With SevenNet-0 (machine-learned potential), we obtain for AuK₅CO (R3m, No. 160) a min. optical phonon freq. at Γ (imag. as negative) of 18.20 cm-1. Calculations on AlTlHgTe₄ (I4̄, No. 82) with PET-OMAD-S (machine-learned potential) yield a min. optical phonon freq. at Γ (imag. as negative) of 33.70 cm-1. With PBE+D3, we obtain for Ge₂CO₂ (I4̄m2, No. 119) a min. optical phonon freq. at Γ (imag. as negative) of 168.1 cm-1. Calculations on MgI₂ (R3̄m, No. 166) with SevenNet-l3i5+D3(BJ) (machine-learned potential) yield a min. optical phonon freq. at Γ (imag. as negative) of 58.21 cm-1. With SevenNet-l3i5 (machine-learned potential), we obtain for TiN (+3.6% biaxial strain in (001), no Poisson relaxation) a min. optical phonon freq. at Γ (imag. as negative) of 381.0 cm-1. With LDA, we obtain for a sheet of GeBiSbSe₄ a min. optical phonon freq. at Γ (imag. as negative) of 38.81 cm-1. Calculations on C (Fd-3m) (+1% biaxial strain in the (001) plane) with r2SCAN yield a min. optical phonon freq. at Γ (imag. as negative) of 1297 cm-1. Calculations on V4CN3 (Pm-3m) with PET-OMat-S (machine-learned potential) yield a min. optical phonon freq. at Γ (imag. as negative) of -181.0 cm-1. Calculations on GaCu₂BTe₄ (I4̄, No. 82) with PET-OMAD-S (machine-learned potential) yield a min. optical phonon freq. at Γ (imag. as negative) of 57.15 cm-1. With PET-OMat-S (machine-learned potential), we obtain for CdCo2SnO6 (R3) a min. optical phonon freq. at Γ (imag. as negative) of 102.6 cm-1. When HfO2 (phase not stated) is measured, the electronic permittivity is 4 (refractive index squared). Calculations on anatase HfO₂ with PBEsol yield a min. optical phonon freq. at Γ (imag. as negative) of 117.5 cm-1 and a mean electronic dielectric constant ε∞ of 4.140. Calculations on CuAu-type In₀.₅Ga₀.₅P with revPBE+D3(BJ) yield a min. optical phonon freq. at Γ (imag. as negative) of 73.82 cm-1. With PBE, we obtain for wurtzite CdSe (P63mc) (+2% uniaxial strain along [0001]) a min. optical phonon freq. at Γ (imag. as negative) of 34.65 cm-1. Calculations on tetragonal ZrOS with PBEsol yield a min. optical phonon freq. at Γ (imag. as negative) of 169.4 cm-1. With SevenNet-l3i5 (machine-learned potential), we obtain for AlScO₃ (Cm, No. 8) a min. optical phonon freq. at Γ (imag. as negative) of 139.4 cm-1. Calculations on SnCdCe₂O₆ (R3, No. 146) with MACE-MPA-0+D3(BJ) (machine-learned potential) yield a min. optical phonon freq. at Γ (imag. as negative) of 64.77 cm-1.